Simulation summary

Au3InSnBi (R3), neutral Bi interstitial, 24-atom cell by r2SCAN meta-GGA (remark: doubtful: the cells may differ in a second way, such as a distortion that only some of them made, so their differences needn't come from the stated change) -> maximum host-atom displacement 2.777 Å
Fe8V (I4/mmm) by r2SCAN meta-GGA (remark: doubtful) -> volume per atom 11.8 Å³ per atom
Fe4AlSi3 (P4/mmm), Zn substituting for Al, 1 in 4 by MS-B86bl (remark: doubtful: it includes the strain energy of another functional's geometry) -> substitution energy 1.61 eV
Mg2BaLi2Si2 (R-3m) by BLYP -> density of states N(E) averaged over approximately EF ± 0.4 eV 0.148 states/eV per atom
CrPtPdNi (F222), Co substituting for Cr, 1 in 8 by GGA-PBEsol -> density of states N(E) averaged over approximately EF ± 0.4 eV 1.180 states/eV per atom, total spin magnetic moment of the cell 0.030 Bohr magnetons, highest spin moment of any atom 2.359 Bohr magnetons
ScSmGe (I4/mmm) by r2SCAN meta-GGA -> volume per atom 25.5 Å³ per atom
CuPtCo (P4mm), (110) face, film thickness 7.6 Å by r2SCAN meta-GGA -> surface formation energy 2.00 J m-2
Cu2NiPt (I-4m2) by EAM (force field) -> c44 95.87 GPa, Poisson's ratio (Hill) 0.349
WTaGe (P31m), Hf_Ta defect, sublattice concentration 1/9 by GGA-PBEsol -> substitution energy -0.62 eV
Tl2GeF6 (Fm-3m), O substituting for F, 1 in 24 by r2SCAN meta-GGA -> average distance from the dopant atom to the nearest neighboring atom 1.835 Å, change in cell volume per atom -2.405 %
Ga4HgSb4Te (R3m), (11-20) face, film thickness 4.4 Å by optPBE-vdW (remark: doubtful: it includes the strain energy of another functional's geometry) -> surface formation energy 0.38 J m-2
Cs2KRbTe4Se2 (Cm) by optPBE-vdW -> volume per atom 42.0 Å³ per atom